- L21 Co2FeAl (100)/monoclinic CuAl (001) interface: r²SCAN+rVV10 separation work 4.90 J m⁻², minimum interfacial distance 2.34 Å, contact potential difference Φ(Co2FeAl) − Φ(CuAl) 0.20 eV
- rock-salt HoS (100) contact on tetragonal Ga2AsP (001) [zincblende (100)]: r²SCAN+rVV10 with HSE06 band edges (remark: this method failed a lab check: a barrier's change between two metals on one substrate; 4f levels left out) electron barrier height 1.07 eV, hole barrier height 0.69 eV
- Ag(111) on SrMoO4(112) (scheelite structure): r²SCAN+rVV10 with HSE06 band edges electron barrier height 1.21 eV
- tetragonal Nb3Si (100)/TaN (10-11) [P-62m] interface: r²SCAN+rVV10 separation work 4.04 J m⁻², minimum interfacial distance 1.87 Å, contact potential difference Φ(Nb3Si) − Φ(TaN) -0.52 eV
- Ti-terminated Ti5Si3 (0001) (Mn5Si3 structure)–Zr (0001) interface: r²SCAN+rVV10 (remark: this method failed its lab check) ideal work of separation (W_sep) 3.30 J m⁻², work of adhesion (limited to the metal's work of cohesion) 3.30 J m⁻², angle of contact 46 deg
- interfacial B occupying the Si site in the C54-TiSi2(010)/Si(001) contact, 1.35×10¹⁴ cm⁻²: r²SCAN (remark: another sort of site lies lower; the contact is strongly strained; the reference site may not be converged; an idealized interface; this method failed its lab check) segregation energy from bulk Si -1.00 eV, E_interface − E_bulk(C54-TiSi2) of the dopant -1.92 eV, ΔE_part (C54-TiSi2 − Si) 0.92 eV
- cubic SrS (100) on orthorhombic Sc2Te3 (001): r²SCAN+rVV10 with HSE06 band edges barrier height for holes going from SrS to Sc2Te3 -1.91 eV, barrier height for electrons going from Sc2Te3 to SrS 1.18 eV
- SrF2 (111) (fluorite structure)–Ni (111) interface: r²SCAN+rVV10 with HSE06 band edges electron barrier height 3.45 eV
- P in place of Si at the interface of SiO2 on Si(111), abrupt model, 1.95×10¹⁴ per cm²: r²SCAN (remark: includes band bending; an idealized interface; this method failed its lab check) dopant-induced potential step at the SiO2/Si interface (positive when SiO2 bands rise relative to Si) -0.68 eV
- YNi on GaAs(001): r²SCAN with HSE06 band edges (remark: this method failed its lab check) electron barrier height 0.42 eV, hole barrier height 0.81 eV
- HfN (001) (rock salt structure)–Tl (0001) interface: r²SCAN+rVV10 ideal work of separation (W_sep) 1.35 J m⁻², work of adhesion (limited to the metal's work of cohesion) 0.94 J m⁻², angle of contact 0 deg, interfacial separation 2.91 Å
- Pm-3m TiIr3(100) on P42/nmc ZrO2(100): r²SCAN+rVV10 (remark: this method failed a lab check: work of separation) separation work 2.23 J m⁻²
- SiC (110) (zinc blende structure)–Ir (111) interface: r²SCAN+rVV10 with HSE06 band edges electron barrier height 0.81 eV [experiment: Ir on SiC (4H): Schottky barrier for electrons = 1.35 eV (film, n-type epilayer, C-V)]
- LiTaO3 (10−10) (lithium niobate structure)–V (110) interface: r²SCAN+rVV10 interfacial separation 1.32 Å
- NbB on AlN(0001): r²SCAN interfacial energy γ 3.07 J m⁻²
- hexagonal Cr2AlC (0001) contact on hexagonal BeO (11-20): r²SCAN+rVV10 with HSE06 band edges (remark: this method failed a lab check: a barrier's change between two metals on one substrate) electron barrier height 4.33 eV, hole barrier height 5.26 eV